1. B2AsP (I-42d, no. 122): diffusion Monte Carlo on cohesion (with LDA's fixed nodes, against r²SCAN) ΔE_coh (DMC − DFT) -0.02 eV per atom
2. SrY2Te4 (C2/m, no. 12): diffusion Monte Carlo on cohesion (with LDA's fixed nodes, against r²SCAN+rVV10) ΔE_coh (DMC − DFT) 0.03 eV per atom
3. α-BeSO4: diffusion Monte Carlo on cohesion (with LDA's fixed nodes, against r²SCAN+rVV10) ΔE_coh (DMC − DFT) -0.21 eV per atom
4. cubic BaZrO3 (Pm-3m, no. 221): diffusion Monte Carlo on cohesion (with LDA's fixed nodes, against r²SCAN) ΔE_coh (DMC − DFT) 0.02 eV per atom
5. B6S (R-3m, no. 166): diffusion Monte Carlo on cohesion (with LDA's fixed nodes, against r²SCAN+rVV10) ΔE_coh (DMC − DFT) -0.28 eV per atom
6. Li3Sb (Fm-3m, no. 225): diffusion Monte Carlo on cohesion (with LDA's fixed nodes, against r²SCAN) ΔE_coh (DMC − DFT) 0.02 eV per atom
7. Y4Zr4O5N4I6 (Immm, no. 71): diffusion Monte Carlo on cohesion (with LDA's fixed nodes, against r²SCAN+rVV10) ΔE_coh (DMC − DFT) -0.04 eV per atom